First-principles data

1. Mo2Hf (P6_3/mmc), crystal structure from r2SCAN: r2SCAN + SOC average Fermi velocity 4.94 ×10⁵ m/s
2. In3Zr (I4/mmm), crystal structure from r2SCAN: LAK average Fermi velocity 7.86 ×10⁵ m/s
3. In3Co (P4_2/mnm), crystal structure from r2SCAN: LAK average Fermi velocity 4.38 ×10⁵ m/s
4. Zr3O (P6_322), crystal structure from r2SCAN: LAK average Fermi velocity 2.76 ×10⁵ m/s
5. Sc3P (Pnma), r2SCAN-relaxed structure, c < a < b: r²SCAN average Fermi velocity 1.58 ×10⁵ m/s
6. D022 Ni3Ta (I4/mmm), crystal structure from r2SCAN: PBEsol average Fermi velocity 4.93 ×10⁵ m/s
7. Mo6InSe8 Chevrel phase, crystal structure from r2SCAN: HSE06 average Fermi velocity 2.17 ×10⁵ m/s
8. Rh3YSi2 (P6/mmm), crystal structure from r2SCAN: LAK average Fermi velocity 8.65 ×10⁵ m/s
9. Tl2Ba (P6_3/mmc), crystal structure from r2SCAN: PBEsol average Fermi velocity 5.90 ×10⁵ m/s
10. Hg2AsF6 (C2/m), DFT-r2SCAN optimised structure, a0 < c0 < b0: r²SCAN (remark: without dispersion, so weakly bound layers or chains may lie too far apart) average Fermi velocity 12.9 ×10⁵ m/s
11. PdZr2H2 (I4/mmm), crystal structure from r2SCAN: LAK average Fermi velocity 4.53 ×10⁵ m/s
12. tetragonal AlPt3 (P4/mbm), crystal structure from r2SCAN: r²SCAN average Fermi velocity 4.27 ×10⁵ m/s
13. Nb7B6C3 (Cmmm), DFT-r2SCAN optimised structure, a0 < c0 < b0: HSE06 average Fermi velocity 6.10 ×10⁵ m/s
14. CaSi2 (I4_1/amd), crystal structure from r2SCAN: HSE06 average Fermi velocity 8.45 ×10⁵ m/s
15. SnGa5Ba5 (P-6m2), crystal structure from r2SCAN: PBEsol average Fermi velocity 4.49 ×10⁵ m/s
16. AgZr2 (I4/mmm), crystal structure from r2SCAN: r2SCAN + SOC average Fermi velocity 5.16 ×10⁵ m/s
17. Al2PtHf6 (P-62m), crystal structure from r2SCAN: r²SCAN average Fermi velocity 4.37 ×10⁵ m/s
18. beta1-Ni3Si, crystal structure from r2SCAN: PBEsol average Fermi velocity 1.78 ×10⁵ m/s
19. OsNbTe4 (Pmn2_1), r2SCAN-optimized geometry with lattice parameters a < b < c: PBEsol (remark: without dispersion, so weakly bound layers or chains may lie too far apart) average Fermi velocity 2.76 ×10⁵ m/s
20. Cd3Y (Fm-3m), crystal structure from r2SCAN: HSE06 average Fermi velocity 10.1 ×10⁵ m/s
21. Zr5Sb4 (P6_3/mcm), crystal structure from r2SCAN: r2SCAN + SOC average Fermi velocity 3.69 ×10⁵ m/s
22. TiSi2-type TiGe2, r2SCAN-optimized geometry with lattice parameters a < b < c: r2SCAN + SOC average Fermi velocity 7.31 ×10⁵ m/s
23. Nb5Si3 (I4/mcm), crystal structure from r2SCAN: r²SCAN average Fermi velocity 4.99 ×10⁵ m/s
24. Re3P4 (C2/m), r²SCAN geometry, b < c < a setting: r²SCAN average Fermi velocity 4.61 ×10⁵ m/s